Simulation summary

At the PBEsol ΔSCF on r2SCAN+rVV10 geometries level, a C atom (bonded to 2 H and 2 C) of intact adsorbed Si(nPr)Cl3 on hydroxylated m-ZrO2(-111) slab with 4.5 bridge-bonded OH per nm² of surface (θ = 0.75 nm⁻²) (remark: not checked against measurements; partly dissociated, with a bond stretched by over 18%; at best metastable, as a reacted form is lower; a bond of the surface opens) shows a core-level C 1s binding-energy shift (relative to C bonded to 2 H and 2 C in gaseous Si(nPr)Cl3) of -1.79 eV.
According to DFT (r2SCAN), gallium nitride (GaN) [F-43m] ((111)[1-10] shear loading, all other σ_ij = 0) has a strain energy at 21% shear strain of 116.6 meV per atom, a strain energy at 24.5% shear strain of 154.5 meV per atom, a strain energy at 28% shear strain of 196.1 meV per atom, a strain energy at 31.5% shear strain of 240.7 meV per atom, a strain energy at 35% shear strain of 287.5 meV per atom and a strain energy at 36.5% shear strain of 308.0 meV per atom.
At the r2SCAN+rVV10 level, the etch step (*N)(*O)2SiF + HF(g) → (*N)(*O)SiF2 + *OH (HF breaking the Si-O back bond) on amorphous Si2N2O terminated with 1.7 NH2, 3.4 OH and 3.4 NH groups per nm² (Si site, starting neighbours F 1.59 Å, O 1.62 Å, O 1.62 Å, N 1.70 Å, the 1.62 Å bond breaks, 1.18 nm² surface cell) (remark: one patch of a glass that a learned potential made; one site of one small amorphous model; the surface is metastable, as it has a lower form) shows a net charge on the reacting Si atom at the transition state from Hirshfeld population analysis of 0.56 e, a net charge on the reacting F atom at the transition state from Hirshfeld population analysis of -0.24 e and a net charge on the reacting H atom at the transition state from Hirshfeld population analysis of 0.14 e.
At the TASK on r2SCAN geometries level, Mg-doped 3C-SiC (F-43m, 7.6×10²⁰ cm⁻³, 1.56% of C sites substituted) (periodic doping, neutral charge state, lattice vectors held at pristine r2SCAN values, 3m symmetry at the dopant, SOC off) (remark: not checked against measurements; another form is close in energy, and other methods may prefer it) shows a hole–dopant scattering potential (rms matrix element × cell volume) for states 0.62 Å⁻¹ apart and 0.14 eV from the band edge of 18 eV Å³.
According to HSE06 on r2SCAN geometries, Sc interstitial in a-Si2N2O (Fermi level in the centre of the gap) (remark: not checked against measurements; a learned potential made the glass; the guest binds to a flaw of the glass in some cells) has a minimum-energy charge state q of 1 e.
According to HSE06 (partly with r2SCAN force constants) + T-matrix and Boltzmann transport, K on Ga's site in beta-Ga2O3 [C2/m] (octahedral Ga site, charge -2, no free-carrier scattering, 1e20 defects/cm³, averaged over directions) (remark: the same calculation in r2SCAN missed its lab check on dopants that give free carriers) has a κ_L (300 K, defect mass perturbation only) of 16.0 W/m·K.
At the HSE06 on r2SCAN geometries level, an O atom (bonded to 1 Ga and 3 Zn; 3.99 Å from the defect) at interstitial H (charge -1; as a hydroxyl; nearest metals Zn at 2.5 Å, Zn at 2.6 Å, Zn at 2.7 Å, Zn at 2.8 Å and Zn at 2.9 Å) in amorphous Ga-Zn-O with Ga:Zn = 1:5 (remark: such values missed their lab check; a learned potential made the glass; metals trap two of the electrons, and in HSE06 such forms are almost never as stable as charge +1; includes a lasting rearrangement of the glass) shows a ¹⁷O quadrupole coupling constant (C_Q) of -2.56 MHz.
At the LAK on r2SCAN geometries level, an O atom (bonded to 1 In and 2 Zn; to 1 In and 3 Zn without the defect; 2.93 Å from the defect) at an O vacancy with one H 2.2 Å away (charge -1; as H on metal; the missing O was bonded to 1 Ga and 2 Zn; the metals nearest to the vacant site are Zn at 1.6 Å, Ga at 1.7 Å, Zn at 1.7 Å, Zn at 2.7 Å and Zn at 3.3 Å) in am-InGaZnO4 (remark: such values missed their lab check; a learned potential made the glass; it may ionize in a larger cell; metals trap two of the electrons, and in HSE06 such forms are almost never as stable as charge +1) shows a ¹⁷O quadrupole coupling constant (C_Q) of 4.95 MHz.
According to PBE0-D4//rev-vdW-DF2, the sublimation 1/3 Al3(C6H18PSi2)3H6(s) → AlC6H20PSi2(g) (C6H18PSi2 has SMILES C[Si](C)(C)[P-][Si](C)(C)C) (molecular crystal, space group P63) (remark: the same calculation in rev-vdW-DF2 missed its lab check on differences between like compounds) has a ΔE_sub (static, no vibrations) of 185.4 kJ/mol and a sublimation enthalpy ΔH_sub at 298 K of 179.1 kJ/mol.
According to PBE0-D3(BJ)//ωB97X-D3(BJ), the gas-phase reaction SiF4 + (CH3)2NNH2 → SiF3NHN(CH3)2 + HF (remark: the same calculation in ωB97M-V missed its lab check on activation energies) has an activation enthalpy at 298 K relative to the separated reactants on the singlet surface of 92.2 kJ/mol.
According to rev-vdW-DF2//r2SCAN+rVV10, the reaction O-H* + Ga(NMe2)3 → O-Ga(NMe2)2* + HNMe2 (first ligand exchange) on hydroxylated rutile SnO2(110), with 4.7 terminal OH and 4.7 bridging OH per nm² (1.29 nm² cell) (remark: not checked against measurements; sensitive to the slab's thickness) has an overall reaction energy, from separated reactants to separated products of -0.53 eV, an energy of reaction from isolated reactants to adsorbed products, before any product desorbs of -2.13 eV and an E_des of the gaseous product of 1.60 eV.
According to HSE06 on r2SCAN geometries, an O atom (bonded to 3 In and 1 Ga; 3.99 Å from the defect) at an O vacancy (charge +2; the missing O was bonded to 2 In and 2 Ga; nearest metals Ga at 2.3 Å, Ga at 2.3 Å, In at 2.4 Å, In at 2.4 Å and In at 3.6 Å) in amorphous In-Ga-O with In:Ga = 2:1 (remark: such values missed their lab check; a learned potential made the glass) has a ¹⁷O quadrupole coupling constant (C_Q) of -2.68 MHz.
According to DD-PBE0 on HSE06 geometries, the La(Hf)–Zr(Hf) complex in baddeleyite-type hafnium oxide (charge 0, spin 1/2, about C1 symmetry, nucleus: Hf with 7 O at 2.03 to 2.22 Å, 3.12 Å from the atom with the most spin) (remark: the isotropic part lacks core polarization) has a ¹⁷⁷Hf isotropic hyperfine parameter a_iso of -7.11 MHz and a ¹⁷⁷Hf dipolar HFC A_dip (A∥ = A_iso + 2A_dip) of -0.30 MHz.
At the ωB97M-V//ωB97X-D3(BJ) level, the gas-phase reaction W(OH)2F4 + H2O → W(OH)3F3 + HF (remark: this method missed its lab check on activation energies) shows an activation enthalpy at 298 K relative to the separated reactants on the singlet surface of 50.2 kJ/mol.
At the r2SCAN+rVV10 level, the band of the rock of CH3 bonded to Ga (mixed with the bend of SiH bonded to three Si; the 3rd highest in wavenumber of 3 such; one mode per cell) at the reacting site after the step Ga(CH3)3(g) → Ga(CH3)2* + CH3* (at two bonded surface atoms (bare Si and bare Si)) on Si(110) surface with all other sites capped by H (1.3 nm² per periodic cell) (remark: not checked against measurements; the product may have lower forms) shows a surface-normal component of the infrared intensity per cell of 0.1 km/mol.
At the DD-PBE0 on HSE06 geometries level, the V(Al)–H(i) complex in theta-alumina (charge 0, spin 1, on the Al site with 4 O at a mean 1.77 Å, about C1 symmetry, nucleus: O with 3 Al at 1.80 to 1.94 Å, 3.05 Å from the atom with the most spin) shows a ¹⁷O Fermi contact term of -28.7 MHz, a ¹⁷O anisotropic hfi parameter (A∥ − a)/2 of -42.7 MHz, a ¹⁷O quadrupolar coupling constant C_Q of -7.49 MHz and an integrated spin magnetization in the atom's Voronoi volume of 0.519 electrons.
According to DFT (r2SCAN), a free-standing 0.7 nm thick (01-11) film of Ta2N [P-3m1] (9 atomic layers, both faces Ta-terminated and cut 0.18 Å above the next N layer, 300 K, current along [2-1-10]) (remark: not checked against measurements) has a ballistic electrical conductance per unit transverse length of 4.58 G₀/nm, a specific ballistic conductance G_b/A of 0.506 ×10¹⁵ S/m², a bulk-normalized ballistic conductance per area of 0.720 and an electrical conductivity normalized to the bulk value for the same constant relaxation time of 0.513.
At the rev-vdW-DF2 level, the reaction Rh(acac)(cod)(g) + BH3(g) → Rh(s) + BH2OC(CH3)(CHC(CH3)(O))(g) + 19/20 CHCCHCHCCH(g) + 23/10 CH4(g) (acac: acetylacetonate, cod: 1,5-cyclooctadiene) (remark: this method missed its lab check, putting depositions too far uphill) shows an electronic energy change of the reaction, ΔE of 0.85 eV, a Gibbs reaction energy at 200 °C, all gases at 1 bar each of -1.41 eV, a Gibbs reaction energy at 300 °C, all gases at 1 bar each of -1.84 eV and a Gibbs reaction energy at 400 °C, all gases at 1 bar each of -2.27 eV.
According to r2SCAN with HSE06 band edges, Cr(i) in ordered Ga0.875Al0.125As [F-43m] (ordered alloy, under the most favorable growth conditions for the defect, Δμ_Cr = -0.07 eV relative to the elemental phase) (remark: a lower state may be missing; not checked against measurements) has a formation energy E_f of the defect with charge +3 for a Fermi level at the top of the valence band of 1.60 eV, a formation energy E_f of the defect with charge +2 for a Fermi level at the top of the valence band of 1.27 eV, a formation energy E_f of the defect with charge +1 for a Fermi level at the top of the valence band of 1.21 eV and a defect formation energy E^f for a mid-gap Fermi level of 1.95 eV.
According to transition-state theory on RPBE//r2SCAN+rVV10, the ligand transfer F* + Ga(CH3)3 → CH3* + GaF(CH3)2, which hands CH3 to a top Hf atom (originally bonded to 6 F) on HfF4(100) (1.52 nm² slab cell) (remark: r2SCAN+rVV10 missed its lab check on barriers; a lower path may exist; the products lie above the transition state) has a log10 of the rate in s⁻¹ at which a free site reacts over the barrier with the gas at 1 Torr, 250 °C of -5.8 and a log10 of the rate in s⁻¹ at which a free site reacts over the barrier with the gas at 1 Torr, 350 °C of -5.0.
At the RPBE level, 4-atom Mn cluster on the Cu(100) surface (most stable structure located, not reacted with the substrate) (remark: the same calculation in r2SCAN+rVV10 missed its lab check) shows an average adatom–adatom binding energy per atom of the cluster, isolated-adatom reference (positive = attractive) of 0.35 eV, a ΔE for detaching one adatom to infinite separation on the surface of 0.62 eV, an E_b/n relative to isolated gas-phase atoms (positive = bound) of 2.50 eV and a dissociation energy into adsorbed 2-atom and 2-atom clusters of 0.65 eV.
According to DD-PBE0 on HSE06 geometries, Mo(Si) in 4H-silicon carbide [P6_3mc] (4H polytype, charge -1, spin 3/2, on the quasi-cubic site of Si, about Cs symmetry, nucleus: Si with 4 C at 1.85 to 1.91 Å, 3.06 Å from the atom with the most spin, mean of 3 alike) (remark: the isotropic part lacks core polarization) has a ²⁹Si a_iso of -17.5 MHz and an anisotropic ²⁹Si hyperfine constant b (A∥ = a + 2b) of -0.91 MHz.
According to rev-vdW-DF2//r2SCAN+rVV10, the reaction HF(g) → HF(surface, split or whole) on SrTiO3(001) (tetragonal, SrO-terminated), bare before adsorption of 2.5 HF per nm² (1.21 nm² slab cell) (remark: not checked against measurements) has a mean ΔE_rxn from zero up to this coverage of -2.08 eV and a mean differential reaction energy over the coverage step from 0.8 per nm² to this coverage of -2.03 eV.
At the LAK ΔSCF on r2SCAN geometries level, a Ga atom (with a share of the trapped electrons; neighbours O at 1.95, 1.97, 2.09 and 2.24 Å; nearest metal Zn at 2.34 Å; 3.68 Å from the defect) at interstitial H (charge -1; as a hydroxyl; nearest metals Zn at 2.5 Å, Ga at 2.5 Å, Zn at 2.6 Å, Ga at 2.8 Å and Ga at 3.0 Å) in amorphous Ga-Zn-O with Ga:Zn = 5:1 (remark: not checked against measurements; a learned potential made the glass; metals trap two of the electrons; without the cell's charged background, about 0.2 eV higher per unit of positive charge) shows a Ga 2p core-level binding energy shift relative to the Ga average in the defect-free film of -1.10 eV.
At the B3LYP-D4/C-PCM level, the second transition state in the aqueous cleavage of the Si-C bond of SiF3-CH3 (a cluster model of a low-k organosilicate) by F⁻ (6 further explicit waters, etchant at 1 mol/L, associative path; at this point: Si-O forms) (remark: the vibrations don't confirm a saddle) shows a Si–C distance to the leaving group of 1.859 Å, an imaginary-mode frequency ν_i (magnitude) of 22 cm^-1, an incipient Si–O bond length of 2.846 Å and an angle between the incoming and leaving groups at the reaction center of 179 degrees.
At the rev-vdW-DF2 level, B-precovered Ir(211) (3.7 B per nm²) with adsorbed IrF6 (slab cell with a surface area of 1.09 nm²) shows a net atoms-in-molecules (AIM) charge of the adsorbate of -1.83 e, a work function shift upon adsorption of 1.38 eV and a highest-frequency harmonic mode of the adsorbate of 639 cm^-1.
At the LAK on r2SCAN geometries level, a Ga atom (bonded to 4 O; 3.44 Å from the defect) at an O vacancy holding two H (charge +2; as one H on metal and a hydroxyl; the missing O was bonded to 2 Ga and 2 Zn; nearest metals Ga at 1.7 Å, Ga at 2.3 Å, Zn at 2.4 Å, Zn at 2.5 Å and Ga at 3.5 Å) in amorphous Ga-Zn oxide (Ga:Zn = 2:1) (remark: such values missed their lab check; a learned potential made the glass) shows a C_Q(⁷¹Ga) of 22.6 MHz.
At the PBEsol + spin-orbit coupling + Landauer transport level, the bcc W Σ5 (310)[001] symmetrical tilt grain boundary containing B (interstitially segregated, 1.26 solute atoms per square nanometre) (remark: the same calculation in r2SCAN missed its lab check on pure metals' clean boundaries; may not be converged) shows a change in specific resistance relative to the clean grain boundary of -0.020 fΩ m², an area-specific resistance of 1.22 fΩ m², an average probability of electron reflection of 49.6 % and a Landauer–Büttiker conductance per unit area of 0.4067 ×10¹⁵ S/m².
At the HSE06//r2SCAN+rVV10 level, rutile-type GeO2(110) fluorinated to 5.6 terminal F and 5.6 bridging F per square nanometer (1.07 nm² slab cell) (remark: sensitive to the slab's thickness) shows a VBM of the upper half of the slab vs. vacuum of -10.74 eV and a conduction band minimum of the slab's upper half relative to vacuum of -6.68 eV.
According to LAK on r2SCAN geometries, an O atom (bonded to 4 In at 2.10 to 2.22 Å) in In-Ga-Zn oxide (amorphous, 4:1:1 metal atomic ratio) (defect-free, melt-quenched sample 7) (remark: such values missed their lab check; a learned potential made the glass; the sign means little, as η is near 1) has a ¹⁷O quadrupole coupling constant (C_Q) of -1.94 MHz.
According to rev-vdW-DF2, the reaction CoCp2(g) + CH3CH2OH(g) → Co(s) + 2 CpH(g) + CH3CHO(g) (remark: this method missed its lab check, putting depositions too far uphill) has an electronic energy change of the reaction, ΔE of 0.51 eV, a Gibbs reaction energy at 200 °C, all gases at 1 bar each of -0.39 eV, a Gibbs reaction energy at 300 °C, all gases at 1 bar each of -0.55 eV and a Gibbs reaction energy at 400 °C, all gases at 1 bar each of -0.70 eV.
At the hybrid DFT (HSE06) level, the Si(Ga)–V(P) complex in zinc-blende gallium phosphide (charge -1, spin 1/2, about C1 symmetry, nucleus: Ga with 3 P at 2.40 to 2.55 Å and 1 Ga at 2.69 Å, 3.45 Å from the atom with the most spin) (remark: a lower, rearranged state exists; the isotropic part lacks core polarization) shows a ⁶⁹Ga A-tensor eigenvalue of least magnitude of 212 MHz, a ⁶⁹Ga principal hyperfine coupling constant (second largest in magnitude) of 219 MHz and a ⁶⁹Ga A-tensor eigenvalue of largest magnitude of 236 MHz.